DFT results

monoclinic HfO2 (P21/c), Ba on Hf's site next to La on Hf's site / PBE0 / E_bind for (Ba_Hf–La_Hf)⁻³ from Ba_Hf⁻² + La_Hf⁻¹ (energy released on pairing) -0.11 eV